First-principles data

Compound; Case; Theory; Remark; Result
clean α-Al2O3(0001) surface; Si atom (bonded to H and 3 N) of intact adsorbed SiH(NMe2)3, adsorbed at an areal density of 0.73/nm²; HSE06 ΔSCF on r2SCAN+rVV10 geometries; not checked against measurements; core-level Si 2p3/2 binding-energy shift (relative to Si bonded to H and 3 N in gaseous SiH(NMe2)3) 1.86 eV
dried non-crystalline SiO2 with strained, surface-exposed Si and free OH at an areal density of 1.4 nm⁻²; "Si atom (in C8H11O2Si; bonded to 2 O and C, and to O of the surface) of reacted SiPh(OMe)3 (split into C8H11O2Si (on O) and CH3O (on Si)), adsorbed at an areal density of 0.69/nm²"; PBEsol ΔSCF on r2SCAN+rVV10 geometries; "not checked against measurements; one small patch, and a learned potential made the glass; the surface is metastable, as it has a lower form; other products may be lower"; core-level Si 2p3/2 binding-energy shift (relative to Si bonded to 3 O and C in gaseous SiPh(OMe)3) -0.38 eV